Q: What does r²SCAN give for an O atom (bonded to 1 In, 1 Ga and 2 Zn; 3.70 Å from the defect) at an O vacancy with two H 3.6 and 3.9 Å away (charge +2; as one H on metal and a hydroxyl; the missing O was bonded to 1 In and 3 Zn; the metals nearest to the vacant site are Zn at 1.7 Å, Zn at 2.2 Å, Zn at 2.2 Å, In at 2.5 Å and Zn at 3.0 Å) in non-crystalline In–Ga–Zn oxide with [In]:[Ga]:[Zn] = 2:1:3 (remark: not checked against measurements; a learned potential made the glass; without the cell's charged background, about 0.2 eV higher per unit of positive charge; with the core hole its sign may differ)?
A: The initial-state oxygen 1s core-electron binding energy minus its mean value in the film without defects is 0.52 eV and the initial-state O 1s core-level binding energy shift relative to the same atom in the defect-free structure is -0.14 eV.

Task: estimate the RPBE on r2SCAN+rVV10 geometries result for a shorted MIM capacitor with a wurtzite GaN(0001) layer and LaNiO₃(001) electrodes (NiO₂ termination) (8 cation planes, cubic perovskite LaNiO₃ electrodes pseudomorphically strained to the film, single domain) (remark: not checked against measurements; an electrode reconstructed; an interface reacted; sensitive to spin).
Answer: E⊥ in the film (normal to the film plane, negative if opposing P) -0.3 MV/cm

Q: What does r2SCAN+rVV10 give for the reaction Si-C + HBr → Si-Br + H-C of one molecule with one Si-C bond in a-SiOCN (11 at.% H, Si₄₀O₄₀N₁₈C₁₀H₁₄ supercell) (single typical site: bond length 1.84 Å, Si under attack with 1 O and 3 C neighbors, departing C with 2 H and 2 Si neighbors and angles to the bond of 105°, 109° and 114°) (remark: this method missed its lab check on reaction energies; the glass is a bond-switching model)?
A: The reaction free energy (25 °C, 1 bar of each gas) is 1.40 eV, the reaction free energy (400 °C, 1 bar of each gas) is 2.00 eV and the reaction free energy (900 °C, 1 bar of each gas) is 2.78 eV.

Task: estimate the r²SCAN result for Ag at the (112̄4)[11̄00] symmetric tilt grain boundary of hcp Ru (one impurity atom per 0.65 nm²) (remark: not checked against measurements; the host has moments that may be an artifact).
Answer: FS segregation energy with the solute in its most stable site on either fracture surface, substitutional site in bulk Ru as zero (negative = bound) -2.65 eV